Calculated properties

La3BiAs (Pnma); r²SCAN+rVV10; main component V_zz of the EFG tensor at Bi -14.0 ×10²¹ V/m²; asymmetry parameter of the electric field gradient at Bi 0.42; modulus of the bismuth nuclear quadrupole coupling e²Qq/h 143 MHz; maximum bismuth nuclear quadrupole resonance (NQR) frequency 23.5 MHz; main component V_zz of the EFG tensor at As 4.71 ×10²¹ V/m²; asymmetry parameter of the electric field gradient at As 0.34